Compound, Space group, System, Theory, Strain energy [meV/atom], Mean biaxial stress (tension positive) [GPa]
Sn4TiS4Se6, P3m1, +0.75% biaxial strain parallel to (0001), r2SCAN+D3(BJ), 1.242, 1.076